## Mo(110) (clean surface), surface Mo atom (bonded to 10 Mo, and to O of the adsorbate; 0.1 Å above the adsorbate-free surface's top heavy atom; one of 2 alike) beside intact adsorbed CoCp(CO)2, surface coverage 0.89 nm⁻²
r2SCAN on r2SCAN+rVV10 geometries results
ground-state Bader charge of Mo: 0.21 e
final-state Bader charge of Mo, including the core-hole charge: -0.21 e